First-principles data

Calculations on a two-dimensional (2D) nanosheet of ordered Sn₀.₅Ge₀.₅Se (+1% uniaxial strain along the shortest lattice vector) with MACE-MPA-0 (machine-learned potential) yield an E_strain of 0.211 meV per atom and a uniaxial membrane stress (negative in compression) of 0.147 N/m.

With PBE+D3(BJ), we obtain for MoS₆Se₂W₃ (Imm2) (under biaxial strain of +2% in the (010) plane) a theoretical electronic band gap of 0.5 eV.

Calculations on Fe6Co (C2/m) (-1.5% uniaxial strain along [001]) with PBE yield a cell volume per atom of 11 Å³/atom.

With PBE, we obtain for AgF₄Lu (R-3m) an average electron effective mass of 0.56 m_e.